{"compound": "B2 ZrRu", "space_group": "Pm-3m", "system": "W substituting for Zr, 1 in 16", "method": "DFT-PBE", "remark": "doubtful", "substitution energy [eV]": 2.09}
{"compound": "MgAl2O4", "space_group": "Imma", "system": "Zn substituting for Al (6-fold site), 1 in 8", "method": "DFT-PBE", "substitution energy [eV]": 5.75}
{"compound": "perovskite barium metastannate", "system": "Sr-on-Ba substitution (Sr_Ba), 1-in-8 replacement", "method": "TPSS", "remark": "doubtful: it includes the strain energy of another functional's geometry", "substitution energy [eV]": 0.16}
{"compound": "ZrV2", "space_group": "I4_1/amd", "system": "Na-on-Zr substitution (Na_Zr), +2.4% biaxial strain in the (001) plane, 1/8 doping", "method": "DFT (r2SCAN)", "substitution energy [eV]": 2.50}
{"compound": "Bi3SbTe6", "space_group": "R3m", "system": "Hf-on-Bi substitution (Hf_Bi) (site 2 of 3), 1-in-12 replacement", "method": "PET-OMat-S (machine-learned potential)", "remark": "doubtful: it includes the strain energy of another functional's geometry", "substitution energy [eV]": -1.35}
{"compound": "WMo3N4", "space_group": "Cm", "system": "Sn substituting for W (site 1 of 2), 1 in 4", "method": "DFT (r2SCAN)", "substitution energy [eV]": 4.15}
{"compound": "LiAg", "space_group": "R-3m", "system": "In-on-Li substitution (In_Li), 1-in-16 replacement", "method": "DFT-PBE", "substitution energy [eV]": -0.18}
{"compound": "Sn2Ge3Si3", "space_group": "P3m1", "system": "Ga-on-Ge substitution (Ga_Ge) (site 3 of 3), 1-in-12 replacement", "method": "DFT (LDA)", "remark": "doubtful: it includes the strain energy of another functional's geometry", "substitution energy [eV]": 0.06}
{"compound": "HfZr5N6", "space_group": "Pmmm", "system": "C-on-N substitution (C_N) (site 4 of 4), 1-in-12 replacement", "method": "AM05", "remark": "doubtful: it includes the strain energy of another functional's geometry", "substitution energy [eV]": 2.00}
{"compound": "RbCu4S3", "space_group": "P4/mmm", "system": "P substituting for S (8-fold site), 1 in 12", "method": "DFT-PBE", "remark": "doubtful: it includes the strain energy of another functional's geometry", "substitution energy [eV]": 0.08}
{"compound": "delafossite copper aluminum dioxide", "space_group": "R-3m", "system": "Si-on-Al substitution (Si_Al), 1-in-7 replacement", "method": "PET-OMat-S (machine-learned potential)", "substitution energy [eV]": 2.25}
{"compound": "LaRu2P2", "space_group": "I4/mmm", "system": "Sb substituting for P, 1 in 10", "method": "DFT-PBEsol", "substitution energy [eV]": 1.64}
{"compound": "NaLiNb2O6", "space_group": "R3", "system": "Hg substituting for Na, 1 in 4", "method": "PET-OMat-S (machine-learned potential)", "substitution energy [eV]": 4.09}
{"compound": "PtPdSi", "space_group": "F-43m", "system": "As-on-Si substitution (As_Si), 1-in-8 replacement", "method": "DFT-PBE", "substitution energy [eV]": 1.60}
{"compound": "Ba2HfZrO6", "space_group": "P4/mmm", "system": "Cl-on-O substitution (Cl_O) (next to 2 Hf), 1-in-18 replacement", "method": "WC", "remark": "doubtful: it includes the strain energy of another functional's geometry", "substitution energy [eV]": 4.46}
{"compound": "TaNbO5", "space_group": "Pm", "system": "Ti-on-Nb substitution (Ti_Nb), 1-in-4 replacement", "method": "PET-MAD-S 1.6 (machine-learned potential)", "substitution energy [eV]": 0.83}